CoSF in P2/m
functional: r²SCAN
rms displacement at 298 K (F, a): 0.097 Å
rms displacement at 298 K (F, b): 0.097 Å
rms displacement at 298 K (F, c): 0.096 Å

NiSn(PO4)2 in P2_1/m
functional: r²SCAN+U
rms displacement at 298 K (Ni, a): 0.077 Å
rms displacement at 298 K (Ni, b): 0.077 Å
rms displacement at 298 K (Ni, c): 0.076 Å
rms displacement at 298 K (Sn, a): 0.065 Å
rms displacement at 298 K (Sn, b): 0.064 Å
rms displacement at 298 K (Sn, c): 0.067 Å

La5Ge2C2 in Pbam
functional: r²SCAN
rms displacement at 298 K (La, a): 0.106 Å
rms displacement at 298 K (La, b): 0.098 Å
rms displacement at 298 K (La, c): 0.092 Å
rms displacement at 298 K (Ge, a): 0.106 Å
rms displacement at 298 K (Ge, b): 0.109 Å
rms displacement at 298 K (Ge, c): 0.086 Å

Ca3Mg2Cu2P4 in P-3m1
functional: r²SCAN
rms displacement at 298 K (P, c): 0.091 Å
rms displacement at 298 K (P, perpendicular to c): 0.078 Å

SrCaTeSe in R3m
functional: r²SCAN+rVV10
rms displacement at 298 K (Sr, c): 0.102 Å
rms displacement at 298 K (Sr, perpendicular to c): 0.100 Å
rms displacement at 298 K (Ca, c): 0.103 Å
rms displacement at 298 K (Ca, perpendicular to c): 0.106 Å
rms displacement at 298 K (Te, c): 0.096 Å
rms displacement at 298 K (Te, perpendicular to c): 0.098 Å

YCrOTe2 in C2/m
functional: r²SCAN
rms displacement at 298 K (O, a): 0.080 Å
rms displacement at 298 K (O, b): 0.085 Å
rms displacement at 298 K (O, c): 0.096 Å
rms displacement at 298 K (Te, a): 0.087 Å
rms displacement at 298 K (Te, b): 0.089 Å
rms displacement at 298 K (Te, c): 0.096 Å

ZrO2 (zirconium(IV) oxide) in Pnma
functional: r²SCAN
rms displacement at 298 K (Zr, a): 0.057 Å
rms displacement at 298 K (Zr, b): 0.060 Å
rms displacement at 298 K (Zr, c): 0.058 Å
rms displacement at 298 K (O, a): 0.070 Å
rms displacement at 298 K (O, b): 0.074 Å
rms displacement at 298 K (O, c): 0.073 Å

potassium scandium oxide K5ScO4 in Pmmn
functional: r²SCAN
rms displacement at 298 K (K, a): 0.156 Å
rms displacement at 298 K (K, b): 0.131 Å
rms displacement at 298 K (K, c): 0.137 Å
rms displacement at 298 K (Sc, a): 0.112 Å
rms displacement at 298 K (Sc, b): 0.104 Å
rms displacement at 298 K (Sc, c): 0.100 Å

LaAcO2Te in I4mm
functional: r²SCAN
rms displacement at 298 K (Te, c): 0.102 Å
rms displacement at 298 K (Te, perpendicular to c): 0.102 Å

lanthanum tantalum oxide La6TaO12 in R-3
functional: r²SCAN
rms displacement at 298 K (La, c): 0.075 Å
rms displacement at 298 K (La, perpendicular to c): 0.081 Å
rms displacement at 298 K (Ta, c): 0.066 Å
rms displacement at 298 K (Ta, perpendicular to c): 0.067 Å
rms displacement at 298 K (O, c): 0.093 Å
rms displacement at 298 K (O, perpendicular to c): 0.093 Å

SrZnO2 in P3121
functional: r²SCAN
rms displacement at 298 K (Sr, c): 0.118 Å
rms displacement at 298 K (Sr, perpendicular to c): 0.108 Å
rms displacement at 298 K (Zn, c): 0.094 Å
rms displacement at 298 K (Zn, perpendicular to c): 0.094 Å
rms displacement at 298 K (O, c): 0.119 Å
rms displacement at 298 K (O, perpendicular to c): 0.113 Å

radium lead oxide Ra2PbO4 in I4/mmm
functional: r²SCAN
rms displacement at 298 K (Ra, c): 0.077 Å
rms displacement at 298 K (Ra, perpendicular to c): 0.097 Å
rms displacement at 298 K (Pb, c): 0.070 Å
rms displacement at 298 K (Pb, perpendicular to c): 0.062 Å
rms displacement at 298 K (O, c): 0.114 Å
rms displacement at 298 K (O, perpendicular to c): 0.120 Å

CaLa4Si3O13 in P6_3
functional: r²SCAN
rms displacement at 298 K (O, c): 0.096 Å
rms displacement at 298 K (O, perpendicular to c): 0.097 Å

Sc3PdAu2In3 intermetallic in P-62m
functional: r²SCAN
rms displacement at 298 K (In, c): 0.097 Å
rms displacement at 298 K (In, perpendicular to c): 0.082 Å

Sr2NiN2 in I4/mmm
functional: r²SCAN
rms displacement at 298 K (Sr, c): 0.083 Å
rms displacement at 298 K (Sr, perpendicular to c): 0.083 Å
rms displacement at 298 K (Ni, c): 0.076 Å
rms displacement at 298 K (Ni, perpendicular to c): 0.084 Å
rms displacement at 298 K (N, c): 0.082 Å
rms displacement at 298 K (N, perpendicular to c): 0.097 Å

K2AgCaBr5 in Cmc21
functional: r²SCAN+rVV10
rms displacement at 298 K (Ca, a): 0.128 Å
rms displacement at 298 K (Ca, b): 0.143 Å
rms displacement at 298 K (Ca, c): 0.150 Å
rms displacement at 298 K (Br, a): 0.158 Å
rms displacement at 298 K (Br, b): 0.153 Å
rms displacement at 298 K (Br, c): 0.171 Å

magnesium iron tantalum oxide Mg2FeTaO6 in R3
functional: r²SCAN+U
rms displacement at 298 K (O, c): 0.074 Å
rms displacement at 298 K (O, perpendicular to c): 0.069 Å

LuBi2O4Br in P4/mmm
functional: r²SCAN
rms displacement at 298 K (Br, c): 0.129 Å
rms displacement at 298 K (Br, perpendicular to c): 0.114 Å

double perovskite Cs2AgAuCl6 in I4/mmm
functional: r²SCAN+rVV10
rms displacement at 298 K (Cs, c): 0.174 Å
rms displacement at 298 K (Cs, perpendicular to c): 0.160 Å
rms displacement at 298 K (Ag, c): 0.119 Å
rms displacement at 298 K (Ag, perpendicular to c): 0.129 Å
rms displacement at 298 K (Au, c): 0.121 Å
rms displacement at 298 K (Au, perpendicular to c): 0.112 Å

Ba4Te3Se in Pmmm
functional: r²SCAN+rVV10
rms displacement at 298 K (Ba, a): 0.111 Å
rms displacement at 298 K (Ba, b): 0.115 Å
rms displacement at 298 K (Ba, c): 0.111 Å
rms displacement at 298 K (Te, a): 0.111 Å
rms displacement at 298 K (Te, b): 0.110 Å
rms displacement at 298 K (Te, c): 0.111 Å

scacchite (manganous chloride)
functional: r²SCAN+U+rVV10
rms displacement at 298 K (Mn, c): 0.165 Å
rms displacement at 298 K (Mn, perpendicular to c): 0.110 Å
rms displacement at 298 K (Cl, c): 0.134 Å
rms displacement at 298 K (Cl, perpendicular to c): 0.121 Å

MnGeO3 (manganese metagermanate) in C2/c
functional: r²SCAN+U
rms displacement at 298 K (Mn, a): 0.092 Å
rms displacement at 298 K (Mn, b): 0.084 Å
rms displacement at 298 K (Mn, c): 0.080 Å
rms displacement at 298 K (Ge, a): 0.066 Å
rms displacement at 298 K (Ge, b): 0.073 Å
rms displacement at 298 K (Ge, c): 0.068 Å

InAsO4 (indium orthoarsenate) in Pnma
functional: r²SCAN
rms displacement at 298 K (O, a): 0.098 Å
rms displacement at 298 K (O, b): 0.086 Å
rms displacement at 298 K (O, c): 0.099 Å

strontium calcium copper oxide SrCaCuO3 in C2/m
functional: r²SCAN
rms displacement at 298 K (Cu, a): 0.064 Å
rms displacement at 298 K (Cu, b): 0.059 Å
rms displacement at 298 K (Cu, c): 0.082 Å
rms displacement at 298 K (O, a): 0.075 Å
rms displacement at 298 K (O, b): 0.078 Å
rms displacement at 298 K (O, c): 0.096 Å